crystal  symmetry  system  theory  remark  result  observed
Ba<sub>2</sub>Si<sub>5</sub>N<sub>8</sub>  Pmn2<sub>1</sub>  -  r2SCAN+U, at the ground state's structure  -  predicted Ce³⁺ 5d level position below the host CBM 1.05 eV  -
C6H7NBrCl  Pca21  -  r2SCAN+rVV10  -  heat of formation -0.17 eV/atom  -
Rb2Mo3O10  C2/c  -  the Bethe-Salpeter equation (on r2SCAN's bands)  -  lowest singlet exciton binding energy from the Bethe–Salpeter equation 2.421 eV; first bright exciton energy above S<sub>1</sub> 793 meV; energy difference ΔE between the first non-dark singlet state and the lowest singlet state 3 meV; total oscillator strength of the first bright excitonic transition 0.32 per nm³; oscillator strength of the first bright exciton along its strongest polarization direction 1.0 per nm³; energy of the lowest singlet exciton relative to the lowest triplet 360.9 meV  -
KAlSiO<sub>4</sub>  P31c  -  r2SCAN+rVV10  -  heat of formation -3.06 eV/atom  KAlSiO4 (kaliophilite): formation enthalpy -2121.3 kJ/mol (298 K)
Fe<sub>7</sub>Al  I4/mmm  -  r2SCAN+rVV10  27% if the elements aren't told apart  percentage of total facet area from the dominant form in the equilibrium morphology 17 %  -
Hg<sub>2</sub>TeI<sub>3</sub>  P2<sub>1</sub>/c  -  HSE  -  computed VBM–CBM gap 2.55 eV  -
SmMn<sub>6</sub>Sn<sub>6</sub>  P6/mmm  -  r²SCAN  -  average volume per atom 19.9 Å³/atom  -
HfSe<sub>2</sub>(100) slab  Fd-3m  -  r²SCAN  on (100), nearest to Hf and Se  energy barrier for dissociating gaseous H<sub>2</sub> on the surface (r²SCAN) 0.822 eV; ΔE‡_diss(H<sub>2</sub>*, r²SCAN) 1.02 eV; H<sub>2</sub> dissociation TS energy (r2SCAN) 0.82 eV; r²SCAN co-adsorption energy of adjacent H<sub>2</sub> fragments 0.77 eV  -
β-MgMoO<sub>4</sub>  C2/m  -  G₀W₀@r2SCAN (with r2SCAN's spin-orbit coupling added)  -  computed G₀W₀+SOC gap difference E<sub>g</sub>(direct) − E<sub>g</sub>(fundamental) 0.04 eV  -
AuCu3-type YIn3  Pm-3m  (221) surface  DFT-LDA  -  γ<sub>surf</sub> 1.03 J m⁻²  -
La<sub>2</sub>ZrO<sub>5</sub>  C2/c  nonmagnetic calculation  r²SCAN  -  computed VBM–CBM gap 3.72 eV  -
MgHf3N  Cmcm  -  r²SCAN  -  average volume per atom 17.8 Å³/atom  -
La<sub>3</sub>Ni<sub>3</sub>Al  Cmcm  -  r²SCAN  -  average volume per atom 21.5 Å³/atom  -
CaNbO3  Pnma  -  r²SCAN  -  heat of formation -3.07 eV/atom  -
Cu3GeSe4  Pmn21  -  r²SCAN  -  mass density 5.70 g/cm^3; decomposition energy (negative if stable) 9 meV atom⁻¹; cohesive energy (E<sub>coh</sub>) 3.51 eV/atom; DOS at E<sub>F</sub> 0.46 per eV per atom  -
RuCuAl2  P4/mmm  -  r²SCAN  -  mass density 6.97 g/cm^3; cohesive energy (E<sub>coh</sub>) 4.90 eV/atom; DOS at E<sub>F</sub> 0.349 per eV per atom  -
Lu<sub>2</sub>NiAg(110) slab  P4/mmm  nonmagnetic calculation  r²SCAN  -  γ<sub>surf</sub> 1.20 J m⁻²  -
LuBi3Ta12O36  Cm  (001) surface  r²SCAN  -  γ<sub>surf</sub> 1.16 J m⁻²  -
Cu<sub>2</sub>ZnGeTe<sub>2</sub>S<sub>2</sub>  C2  -  the study of doping limits (r2SCAN, against HSE06's band edges)  -  n-type doping limit below the CBM 0.63 eV; p-type pinning level E<sub>pin</sub> − E<sub>VBM</sub> -0.07 eV  -
La<sub>23</sub>ZrAl<sub>72</sub>  P-6m2  -  r²SCAN  -  average volume per atom 22.2 Å³/atom  -
Sc<sub>2</sub>SnTe  Cmcm  -  HSE  -  computed VBM–CBM gap 0.00 eV  -
ordered KTe<sub>0.5</sub>S<sub>1.5</sub>  Pnma  -  r2SCAN+rVV10  -  mass density 2.96 g/cm^3; decomposition energy (negative if stable) 15 meV atom⁻¹; cohesive energy (E<sub>coh</sub>) 3.13 eV/atom  -
Bi<sub>2</sub>Cu<sub>5</sub>B<sub>4</sub>O<sub>14</sub>  P-1  -  r²SCAN  -  maximum local magnetic moment 0.69 Bohr magnetons; magnetisation μ<sub>0M</sub> 0.04 T; min(E<sub>non</sub>-FM) − E<sub>FM</sub> -7 meV per magnetic atom  -
ErRhP(201) slab  Pnma  -  r²SCAN  -  γ<sub>surf</sub> 1.53 J m⁻²  -